HSE06 hybrid DFT gives a H-on-N substitution in monoclinic Al7BN8 in Cm (ordered alloy, 2a site coordinated by 1 B and 3 Al at an average distance of 1.83 Å) a d_min(H–B), q = -2 of 1.20 Å and a H displacement from the ideal lattice site, charge state -2 of 0.77 Å. r2SCAN meta-GGA gives a H-on-N substitution in c-BN a d_min(H–B), q = +1 of 1.24 Å, a H displacement from the ideal lattice site, charge state +1 of 0.46 Å, a d_min(H–B), q = 0 of 1.11 Å, a H displacement from the ideal lattice site, charge state 0 of 0.67 Å, a d_min(H–N), q = -2 of 1.05 Å and a H displacement from the ideal lattice site, charge state -2 of 1.93 Å. DD-RSH-CAM predicts that a H-on-C substitution in monoclinic B4C in Cm (site 2a, first coordination shell 4 × B, average site–B distance 1.56 Å) has a d_min(H–B), q = +1 of 1.26 Å, a H displacement from the ideal lattice site, charge state +1 of 0.89 Å, a d_min(H–B), q = 0 of 1.31 Å, a H displacement from the ideal lattice site, charge state 0 of 0.92 Å, a d_min(H–B), q = -1 of 1.25 Å and a H displacement from the ideal lattice site, charge state -1 of 0.94 Å.